Calculated properties

- Ta2NbSi2C5 (P3m1): r²SCAN density 7.540 g/cm³, mean distance to the nearest neighbour 1.982 Å, lattice constant a 3.234 Å, lattice constant c 13.88 Å, mean distance from the Nb site to its 4 nearest neighbours 2.067 Å
- Ga2AsN (Cm): r²SCAN density 5.850 g/cm³, mean distance to the nearest neighbour 2.088 Å, lattice constant a 6.226 Å, lattice constant b 10.69 Å, lattice constant c 5.844 Å, β of the conventional cell 90.03 °
- OsSi4Sb4 (P1): r²SCAN density 6.333 g/cm³, mean distance to the nearest neighbour 2.468 Å, lattice constant a 5.510 Å, lattice constant b 6.268 Å, lattice constant c 6.848 Å, mean distance from the Sb site to its 4 nearest neighbours 2.641 Å
- P$_{2}$Se$_{5}$ (#43): PBEsol density 3.581 g/cm³, mean distance to the nearest neighbour 2.307 Å, lattice constant a 11.35 Å, lattice constant b 22.99 Å, lattice constant c 6.496 Å, mean distance from the Se site to its 2 nearest neighbours 2.330 Å
- PbGe2Si5 (R3m): r²SCAN density 4.473 g/cm³, mean distance to the nearest neighbour 2.403 Å, lattice constant a 4.002 Å, lattice constant c 39.56 Å, mean distance from the Pb site to its 4 nearest neighbours 2.587 Å
- SiAsN (#198): r²SCAN density 5.346 g/cm³, mean distance to the nearest neighbour 1.963 Å, lattice constant a 5.258 Å, mean distance from N to its nearest neighbour 1.912 Å, mean distance from As to its nearest neighbour 1.912 Å
- PbAl$_{4}$Sb$_{4}$S (#160): HSE06 density 4.539 g/cm³, mean distance to the nearest neighbour 2.617 Å, lattice constant a 4.404 Å, lattice constant c 54.50 Å, mean distance from the Pb site to its 4 nearest neighbours 2.901 Å
- Ga2AlP2Sb (Cm): r²SCAN density 4.229 g/cm³, mean distance to the nearest neighbour 2.408 Å, lattice constant a 13.31 Å, lattice constant b 4.018 Å, lattice constant c 5.678 Å, β of the conventional cell 115.1 °
- BiSbSTeSe (#8): r2SCAN+D3(BJ) density 6.426 g/cm³, mean distance to the nearest neighbour 2.802 Å, lattice constant a 20.03 Å, lattice constant b 4.116 Å, lattice constant c 7.169 Å, β of the conventional cell 95.43 °
- BaAg2Te2 (P-3m1): HSE06 density 6.396 g/cm³, mean distance to the nearest neighbour 3.006 Å, lattice constant a 4.802 Å, lattice constant c 7.906 Å, mean distance from the Ba site to its 6 nearest neighbours 3.463 Å
- InGaAl2Sb4 (P-4m2): r²SCAN density 4.905 g/cm³, mean distance to the nearest neighbour 2.695 Å, lattice constant a 4.429 Å, lattice constant c 12.52 Å, mean distance from the Sb site to its 4 nearest neighbours 2.713 Å
- Fr$_{3}$HBrCl (#12): r²SCAN density 4.911 g/cm³, mean distance to the nearest neighbour 3.465 Å, lattice constant a 26.14 Å, lattice constant b 4.984 Å, lattice constant c 8.639 Å, β of the conventional cell 109.3 °
- Li$_{4}$PoTe (#123): r²SCAN density 4.191 g/cm³, mean distance to the nearest neighbour 2.847 Å, mean distance from Po to its 8 nearest neighbours 2.884 Å, mean distance from Te to its 8 nearest neighbours 2.840 Å
- ZrMnCoGe (#216), (001) in-plane biaxial strain of -1.5%: HSE06 density 8.772 g/cm³, mean distance to the nearest neighbour 2.575 Å, shortest distance from Zr to its first shell of neighbours 2.575 Å, longest distance from Zr to its first shell of neighbours 2.575 Å, strain normal to the (001) plane 1.037 %
- ZnMn3Te4 (R3m): r²SCAN (remark: not the ground state) density 4.895 g/cm³, mean distance to the nearest neighbour 2.718 Å, lattice constant a 4.455 Å, lattice constant c 43.86 Å, mean distance from the Mn site to its 4 nearest neighbours 2.747 Å
- TiS$_{2}$ (#205): r²SCAN density 3.443 g/cm³, mean distance to the nearest neighbour 2.459 Å, lattice constant a 6.000 Å, mean distance from the Ti site to its 6 nearest neighbours 2.459 Å; vs measured: TiS2 (P-3m1): density = 3.22 g/cm³ (293 K)
- Zr$_{2}$Si (#140): r²SCAN density 6.007 g/cm³, mean distance to the nearest neighbour 2.768 Å, lattice constant a 6.628 Å, lattice constant c 5.299 Å, mean distance from the Si site to its 10 nearest neighbours 2.792 Å; vs measured: density = 5.96 g/cm³ (C16, calculated from X-ray cell), a = 6.612 Å (tetragonal)
- ordered Ga$_{0.75}$Al$_{0.25}$As (#156): PBEsol density 4.899 g/cm³, mean distance to the nearest neighbour 2.449 Å, lattice constant a 3.992 Å, lattice constant c 13.16 Å, mean distance from the Ga site to its 4 nearest neighbours 2.452 Å
- MnNiIrPt (#47): r²SCAN density 15.56 g/cm³, mean distance to the nearest neighbour 2.633 Å, lattice constant a 3.630 Å, lattice constant b 3.815 Å, lattice constant c 3.860 Å, mean distance from the Mn site to its 12 nearest neighbours 2.665 Å
- SnPb$_{5}$SiC (#82): r²SCAN density 7.948 g/cm³, mean distance to the nearest neighbour 2.547 Å, lattice constant a 6.370 Å, lattice constant c 12.30 Å, mean distance from Si to its 4 nearest neighbours 2.710 Å, mean distance from C to its 4 nearest neighbours 2.346 Å
- Sr2PoS (P4/mmm): r²SCAN density 5.037 g/cm³, mean distance to the nearest neighbour 3.249 Å, mean distance from Po to its 6 nearest neighbours 3.249 Å, mean distance from S to its 6 nearest neighbours 3.249 Å
- HfWZr$_{2}$C$_{4}$ (#47): r²SCAN density 10.18 g/cm³, mean distance to the nearest neighbour 2.273 Å, lattice constant a 3.245 Å, lattice constant b 4.580 Å, lattice constant c 6.507 Å, mean distance from the Zr site to its 6 nearest neighbours 2.295 Å
- MgAl (#47): r²SCAN density 2.258 g/cm³, mean distance to the nearest neighbour 2.968 Å, lattice constant a 2.968 Å, lattice constant b 2.972 Å, lattice constant c 4.274 Å, mean distance from the Al site to its 11 nearest neighbours 2.987 Å
- Pt$_{4}$TiGa$_{3}$Ge$_{4}$ (#215): r²SCAN density 10.38 g/cm³, mean distance to the nearest neighbour 2.569 Å, lattice constant a 5.966 Å, mean distance from the Ti site to its 4 nearest neighbours 2.541 Å
- ZrMoSe2Te2 (P2/m): r2SCAN+rVV10 density 6.459 g/cm³, mean distance to the nearest neighbour 2.681 Å, lattice constant a 6.395 Å, lattice constant b 3.677 Å, lattice constant c 6.574 Å, β of the conventional cell 93.30 °
- ZrIr$_{2}$As$_{2}$ (#139): r²SCAN density 12.00 g/cm³, mean distance to the nearest neighbour 2.581 Å, lattice constant a 3.919 Å, lattice constant c 11.27 Å, mean distance from the Ir site to its 4 nearest neighbours 2.457 Å
- SrCoF$_{6}$ (#166): r²SCAN density 4.292 g/cm³, mean distance to the nearest neighbour 1.946 Å, lattice constant a 7.131 Å, lattice constant c 6.866 Å, mean distance from the Sr site to its 12 nearest neighbours 2.696 Å
- Ca2Ge4AsP3 (Pm): rVV10 density 3.990 g/cm³, mean distance to the nearest neighbour 2.628 Å, lattice constant a 6.773 Å, lattice constant b 3.916 Å, lattice constant c 8.745 Å, β of the conventional cell 104.9 °
- Cd$_{2}$La$_{2}$Sb$_{2}$N (#139): r²SCAN density 6.945 g/cm³, mean distance to the nearest neighbour 2.630 Å, lattice constant a 4.747 Å, lattice constant c 16.13 Å, mean distance from the Cd site to its 2 nearest neighbours 2.373 Å
- TiGeSi (#123): r²SCAN density 5.448 g/cm³, mean distance to the nearest neighbour 2.677 Å, lattice constant a 3.274 Å, lattice constant c 8.451 Å, mean distance from the Ti site to its 10 nearest neighbours 2.733 Å
- BaZrAsPO$_{8}$ (#8): HSE06 density 4.076 g/cm³, mean distance to the nearest neighbour 1.732 Å, lattice constant a 8.680 Å, lattice constant b 5.454 Å, lattice constant c 7.966 Å, β of the conventional cell 92.56 °
- PbH$_{4}$O$_{2}$BrCl (#8): PBEsol density 3.460 g/cm³, mean distance to the nearest neighbour 1.434 Å, lattice constant a 9.349 Å, lattice constant b 9.213 Å, lattice constant c 4.280 Å, β of the conventional cell 111.0 °